Computed values

With WC, we obtain for LiCrS2 (space group P-3m1) (remark: not the ground state) an E_form of -1.05 eV atom⁻¹.
With TPSS, we obtain for perovskite potassium nickel trifluoride (-1.5% biaxial strain in the (001) plane) a net magnetic moment μ of 0.00 μB/atom.